reaction HfCp2Cl2* + SiI3* → HfCp2Cl* + SiClI3* on Si-terminated HfSi(210) (axes b < c < a) | RPBE//rev-vdW-DF2 (remark: this method puts whole depositions too far uphill; an adsorbate has partly split; a pose with a barely broken bond is lower) | reaction energy at infinite separation of the adsorbed species: 1.52 eV
amorphous In-Ga-Zn oxide (In:Ga:Zn = 1:1:4), O atom (bonded to 1 In, 1 Ga and 2 Zn; 3.21 Å from the defect) at an O vacancy (charge 0; the missing O was bonded to 1 Ga and 2 Zn; nearest metals Ga at 1.5 Å, Zn at 1.7 Å, Zn at 2.2 Å, Zn at 3.1 Å and Zn at 3.2 Å) | LAK on r2SCAN geometries (remark: such values missed their lab check; a learned potential made the glass) | ¹⁷O quadrupole coupling constant (C_Q): -2.00 MHz
SiH2CH3 adsorbed on Si-terminated NbSi2(10-12) precovered with 13.7 Si per nm², 1.53 nm² cell | optB88-vdW//rev-vdW-DF2 (remark: the same calculation in rev-vdW-DF2 missed its lab check on clean surfaces; the layer has a lower arrangement that the search missed) | ΔE$_{form}$ with CH$_4$, SiH$_4$ and H$_2$ gases as the energy reference: -0.61 eV | ΔΔE_ads vs. clean surface (positive = weaker binding): 0.03 eV
V_O–H complex near the a-SiO$_2$/a-InGaZnO$_4$ interface, depth in a-SiO$_2$ = 1.5 Å, relative to interface 2 | HISS (remark: one site in one model; includes a wider rearrangement of the stack; an unsure charge correction; the passivant doesn't stay bonded at the defect; not checked against measurements) | passivation reaction energy referenced to H$_2$ molecules, with the Fermi level at mid-gap of amorphous InGaZnO$_4$ (negative = exothermic): -2.20 eV
monoclinic Ga$_2$O$_3$, Ba$_\text{Ga}$, tetrahedrally coordinated Ga site, charge state -1 | HSE (remark: its small supercell probably lowers the symmetry) | on-site spring constant k$_{min}$ of barium in the most compliant direction: 12.9 eV/Å² | intermediate principal on-site spring constant k$_{mid}$ of barium: 15.9 eV/Å² | on-site force constant of Ba along the stiffest direction: 17.5 eV/Å²
gas-phase ligand exchange Ta(N(CH$_3$)$_2$)5 + SiH$_2$Cl$_2$ → TaH(N(CH$_3$)$_2$)4 + SiHCl$_2$N(CH$_3$)$_2$ | ωB97M-V//ωB97X-D3(BJ) | Eckart tunneling correction factor for the highest transition state at 100 °C: 1 | Eckart tunneling correction factor for the highest transition state at 200 °C: 1 | Eckart tunneling correction factor for the highest transition state at 300 °C: 1 | Eckart tunneling correction factor for the highest transition state at 400 °C: 1
the reaction BH3* → BH2* + H* on Ru(0001) precovered with 1.3 hfac per nm², 1.59 nm² cell, hfac: hexafluoroacetylacetonate | optB88-vdW//rev-vdW-DF2 (remark: the same calculation in rev-vdW-DF2 missed its lab check on clean surfaces' barriers; any barrier to entering the layer is left out) | apparent activation energy relative to the gas-phase reactant: -2.50 eV
wurtzite GaN (P6$_3$mc), Ru$_\text{Ga}$, charge -1, spin 2, about Cs symmetry, nucleus: Ga with 4 N at 1.95 Å, 5.22 Å from the atom with the most spin | DD-PBE0 on HSE06 geometries (remark: the ground state is unsure) | e²qQ/h for ⁶⁹Ga: -0.63 MHz | spin density integrated over the atom's Voronoi cell: 0.003 electrons